With rev-vdW-DF2//r2SCAN+rVV10, we obtain for the removal of one surface atom as SiS(g) on S adsorbed on clean Si(100)-p(2×2) with tilted dimers, 10.2 atoms/nm² (simulation cell with a 1.18 nm² cross-section parallel to the surface) (remark: not checked against measurements; a rebuilt layer, which a real surface needn't reach; an upper bound) a removal energy at the easiest site found, with any ligands taken from the surface of 3.50 eV.

Calculations on the removal of one surface atom as GeCl4(g) on Cl adsorbed on clean Ge(100)-p(2×2) with tilted dimers, 9.4 atoms/nm² (simulation cell with a 1.28 nm² cross-section parallel to the surface) with r2SCAN+rVV10 (remark: not checked against measurements; a rebuilt layer, which a real surface needn't reach; an upper bound) yield a removal energy at the easiest site found, with any ligands taken from the surface of 1.49 eV.

Calculations on the removal of one surface atom as Mo(g) on S-covered Mo(211) at a coverage of 16.5 S atoms/nm², starting from the clean surface (simulation cell with a 0.97 nm² cross-section parallel to the surface) with r2SCAN+rVV10 (remark: not checked against measurements; a rebuilt layer, which a real surface needn't reach; an upper bound; r2SCAN+rVV10's magnetism here may be an artefact) yield a removal energy at the easiest site found, with any ligands taken from the surface of 5.72 eV.

With rev-vdW-DF2//r2SCAN+rVV10, we obtain for the removal of one surface atom as GaBr3(g) on initially clean GaAs(110) with 6.7 adsorbed HBr molecules per nm² (simulation cell with a 1.35 nm² cross-section parallel to the surface) (remark: not checked against measurements; a rebuilt layer, which a real surface needn't reach; an upper bound) a removal energy at the easiest site found, with any ligands taken from the surface of 2.09 eV.

With RPBE//r2SCAN+rVV10, we obtain for the removal of one surface atom as Rh(g) on Br-covered Rh(111) at a coverage of 1.3 Br atoms/nm², starting from the clean surface (simulation cell with a 0.75 nm² cross-section parallel to the surface) (remark: not checked against measurements; an upper bound; its electronic state is in doubt; r2SCAN+rVV10's magnetism here may be an artefact) a removal energy at the easiest site found, with any ligands taken from the surface of 5.97 eV.